First-principles data

When acetic acid adsorbed on α-quartz SiO2(0001) with 9.7 F per nm² (coverage 0.70 per nm², intact) is calculated with ωB97M-V//r2SCAN+rVV10 (remark: not checked against measurements), the adsorption energy (negative if bound) is -0.44 eV.
When adsorbed Rh(CH2CHCH2)(CO)2 on RhAl(110) (mixed Al/Rh termination, CH3CH(CH2)CH3 precoverage 2.0 nm⁻²) (slab cell with a surface area of 1.01 nm²) is calculated with optB88-vdW//rev-vdW-DF2 (remark: the same calculation in rev-vdW-DF2 missed its lab check on clean surfaces; the layer rearranges into a higher form than its reference, and a lower one may exist), the adsorption energy (negative if bound) is -3.10 eV and the change in adsorption energy from the clean surface (positive if weaker) is -0.20 eV.
When the I adatom on Si-terminated tetragonal WSi2(112) at an initial Cl coverage of 4.8 nm⁻² (slab cell with a surface area of 1.24 nm²) is calculated with rev-vdW-DF2 (remark: this method missed its lab check on clean surfaces; the surface itself rearranges; the layer rearranges into a higher form than its reference, and a lower one may exist), the adsorption energy (negative if bound) is -1.98 eV and the change in adsorption energy from the clean surface (positive if weaker) is 0.77 eV.
We ran optB88-vdW//rev-vdW-DF2 on CH3 adsorbed on Al-terminated θ-CuAl2(001) precovered with 2.2 Me-amd per nm² (1.83 nm² cell, Me-amd: N,N'-dimethylacetamidinate) (remark: the same calculation in rev-vdW-DF2 missed its lab check on clean surfaces; the layer has a lower arrangement that the search missed) and found that its adsorption energy (negative if bound) is -2.42 eV.
We ran vdW-DF2 on ZrCl4 on Cl-precovered Cu(100) c(2×2) (0.5 ML Cl, fourfold hollow sites) (0.99 intact molecules per nm²) (remark: not checked against measurements) and found that its adsorption energy (negative if bound) is -0.44 eV.
When SF6 adsorbed on fluorinated wurtzite ZnO(10-10), with 11.9 F per nm² (coverage 0.75 per nm², intact) is calculated with HSE06-D3//r2SCAN+rVV10 (remark: not checked against measurements; the surface is metastable, as it has a lower form), the adsorption energy (negative if bound) is -0.26 eV.
When MoO2Cl2 on an initially clean (110) surface of GaP (0.80 intact molecules per nm²) is calculated with r2SCAN+rVV10 (remark: this method missed its lab check), the adsorption energy (negative if bound) is -1.65 eV.
When Al(N(CH3)2)3 adsorbed on Al/Ni-terminated NiAl(110) precovered with 3.7 PF3 per nm² (slab cell with a surface area of 1.64 nm²) is calculated with r2SCAN+rVV10//rev-vdW-DF2 (remark: the same calculation in rev-vdW-DF2 missed its lab check on clean surfaces; the layer rearranges into a higher form than its reference, and a lower one may exist), the adsorption energy (negative if bound) is -1.70 eV and the change in adsorption energy from the clean surface (positive if weaker) is 1.06 eV.